Simulation summary

Calculations on conduction electrons in InCaBr$_3$ (Cmcm, #63) with HSE06 + spin-orbit coupling yield a Seebeck coefficient α for a doping density of 1e+18/cm³ at 600 K of -562 μV K⁻¹, a Seebeck coefficient α for a doping density of 1e+19/cm³ at 600 K of -369 μV K⁻¹, a Seebeck coefficient α for a doping density of 1e+20/cm³ at 600 K of -214 μV K⁻¹ and a Seebeck coefficient α for a doping density of 1e+21/cm³ at 600 K of -116 μV K⁻¹.
Calculations on conduction electrons in ordered MgTe$_{0.5}$Se$_{0.5}$ (P3m1, #156) with HSE06 + spin-orbit coupling yield a Seebeck coefficient α for a doping density of 1e+18/cm³ at 600 K of -388 μV K⁻¹, a Seebeck coefficient α for a doping density of 1e+19/cm³ at 600 K of -200 μV K⁻¹ and a Seebeck coefficient α for a doping density of 1e+20/cm³ at 600 K of -64 μV K⁻¹.